DFT results

[r2SCAN] Ca2 Cr1 O6 Ru1 (P2_1/c, monoclinic): volume = 10.9 Å³/atom
[r2SCAN] Cd1 Li6 Tb1 (P4/nmm, tetragonal) (remark: 4f moments left out; the magnetic order is undecided): net magnetic moment = 0.07 μB/atom
[r2SCAN] Ba2 Mg1 O6 Pu1 (Fm-3m, cubic): formation energy = -3.04 eV/atom; vs expt.: formation enthalpy -2995.8 kJ/mol, or -3.1049 eV/atom (single crystal, 298.15 K)
[r2SCAN] F1 O9 P2 Re2 (C2, monoclinic): volume = 12.2 Å³/atom
[r2SCAN] Ag2 O9 Ra5 (I4/mmm, tetragonal) (remark: the magnetic order is undecided): net magnetic moment = 0.00 μB/atom
[r2SCAN] Gd1 Mg1 Pt1 (P-62m, hexagonal): bulk modulus = 88 GPa
[PBE0] I2 Mg1 O6 (P2_1, monoclinic): net magnetic moment = 0.00 μB/atom
[r2SCAN] GdAlC (Cmcm): density = 6.50 g/cm³, energy above competing phases = 14 meV/atom, cohesive energy = 5.51 eV/atom, states at Fermi level = 0.12 per eV per atom
[HSE06] Co2 O6 Sb1 Tl1 (C2/m, monoclinic): computed band gap = 3.69 eV
[PBE] O8 Sr1 Tc2 (I-4, tetragonal): formation energy = -1.85 eV/atom
[r2SCAN+U] B2 Mg1 O4 (I-4, tetragonal): net magnetic moment = 0.00 μB/atom
[the learned potential PET-OMATPES, at its own relaxed structure and not DFT's] Bi1 Ca1 Fe1 O4 (P4/nmm, tetragonal): volume, as a learned potential alone relaxes it = 12.76 Å³ per atom, formation energy, as a learned potential alone relaxes it = -1.873 eV per atom, energy above rivals, as a learned potential alone relaxes it = 97 meV per atom
[r2SCAN+rVV10] CsLa2CuSe6 (C2/m): computed band gap = 0.26 eV
[PBE] double perovskite Sr2HoRuO6: density = 6.43 g/cm³, energy above competing phases = -12 meV/atom
[r2SCAN] Mg3 Pb1 (Pm-3m, cubic): density = 5.01 g/cm³, cohesive energy = 2.08 eV/atom, states at Fermi level = 0.37 per eV per atom
[r2SCAN+rVV10] Br1 H2 O2 Sc1 (P2_1/c, monoclinic): density = 3.04 g/cm³, cohesive energy = 4.75 eV/atom